First-principles data

r²SCAN on HSE06 geometries gives O on N's site next to O on N's site in h-BN (P63/mmc) (at the measured lattice, charge +1, spin 1/2, about Cs symmetry, nucleus: N with 3 B at 1.44 to 1.46 Å, 1.46 Å from the atom with the most spin) a ¹⁴N quadrupole coupling constant e²qQ/h of -0.75 MHz and a spin density integrated over the atom's Voronoi cell of 0.031 electrons.
DD-PBE0 on HSE06 geometries predicts that the Gaᵢ–B_Ga pair in wurtzite GaN (P6₃mc, no. 186) (charge 0, spin 1/2, about Cs symmetry, nucleus: N with 1 B at 1.32 Å and 2 Ga at 1.88 Å, with the most spin) (remark: the sign means little, as η is near 1) has a ¹⁴N quadrupole coupling constant e²qQ/h of -3.06 MHz.
r²SCAN on HSE06 geometries gives Al on Si's site next to F on O's site in Si2N2O (Cmc21) (charge -1, spin 1/2, about C1 symmetry, nucleus: N with 3 Si at 1.71 to 1.78 Å, 1.78 Å from the atom with the most spin) (remark: this charge is never the stable one) a ¹⁴N quadrupole coupling constant e²qQ/h of -2.09 MHz and a spin density integrated over the atom's Voronoi cell of 0.104 electrons.
r²SCAN on HSE06 geometries predicts that the Ti_Si–B_Si pair in beta-Si₃N₄ (P6₃/m, no. 176) (charge 0, spin 1/2, about Cs symmetry, nucleus: N with 1 B at 1.63 Å, 1 Si at 1.78 Å and 1 Ti at 1.96 Å, with the most spin) has a ¹⁴N quadrupole coupling constant e²qQ/h of 3.67 MHz and a spin density integrated over the atom's Voronoi cell of 0.654 electrons.
r²SCAN on HSE06 geometries predicts that the Zn_Ga–N_O pair in monoclinic Ga₂O₃ (charge +3, spin 1/2, on the Ga site with 4 O at a mean 1.84 Å and the O site with 3 Ga at a mean 1.91 Å, about Cs symmetry, nucleus: N with 2 O at 1.36 Å, part of the defect and with the most spin) has a ¹⁴N quadrupole coupling constant e²qQ/h of 4.64 MHz and a spin density integrated over the atom's Voronoi cell of 0.639 electrons.
r²SCAN on HSE06 geometries predicts that Ca on Y's site next to N on O's site in cubic Y2O3 (Ia-3) (charge +1, spin 1/2, on the Y site with 6 O at a mean 2.28 Å, about C1 symmetry, nucleus: N with 1 O at 1.39 Å, 1 Ca at 2.36 Å and 2 Y at 2.45 to 2.61 Å, part of the defect and with the most spin) has a ¹⁴N quadrupole coupling constant e²qQ/h of -7.51 MHz and a spin density integrated over the atom's Voronoi cell of 0.703 electrons.
r²SCAN on HSE06 geometries gives the N_O–B_Mg pair in B1 MgO (charge +1, spin 1/2, about Cs symmetry, nucleus: N with 1 B at 1.44 Å and 5 Mg at 2.23 to 2.50 Å, part of the defect and with the most spin) (remark: this charge is never the stable one) a ¹⁴N quadrupole coupling constant e²qQ/h of 4.90 MHz and a spin density integrated over the atom's Voronoi cell of 0.707 electrons.
r²SCAN on HSE06 geometries predicts that the Nᵢ–Si_Hf pair in monoclinic HfO₂ (charge +2, spin 1/2, about C1 symmetry, nucleus: N with 2 O at 1.30 to 1.32 Å and 1 Si at 1.78 Å, part of the defect and with the most spin) has a ¹⁴N quadrupole coupling constant e²qQ/h of 4.93 MHz and a spin density integrated over the atom's Voronoi cell of 0.572 electrons.
r²SCAN on HSE06 geometries gives the Y_Al–Li_Al pair in 2H-AlN (charge -1, spin 1/2, about Cs symmetry, nucleus: N with 2 Al at 1.84 Å, 1 Y at 2.16 Å and 1 Li at 2.18 Å, with the most spin) a ¹⁴N quadrupole coupling constant e²qQ/h of 5.28 MHz and a spin density integrated over the atom's Voronoi cell of 0.651 electrons.
r²SCAN on HSE06 geometries gives the V_Al–N_O pair in theta-Al₂O₃ (charge +1, spin 1/2, on the Al site with 4 O at a mean 1.77 Å and the O site with 3 Al at a mean 1.83 Å, about C1 symmetry, nucleus: N with 1 O at 1.20 Å, part of the defect and with the most spin) a ¹⁴N quadrupole coupling constant e²qQ/h of 6.24 MHz and a spin density integrated over the atom's Voronoi cell of 0.717 electrons.
r²SCAN on HSE06 geometries predicts that N on O's site next to P on Si's site in HfSiO4 (I41/amd) (charge -1, spin 1/2, about C1 symmetry, nucleus: N with 1 P at 1.56 Å and 2 Hf at 2.10 to 2.20 Å, part of the defect, 4.35 Å from the atom with the most spin) (remark: this charge is never the stable one) has a ¹⁴N quadrupole coupling constant e²qQ/h of 1.53 MHz and a spin density integrated over the atom's Voronoi cell of 0.001 electrons.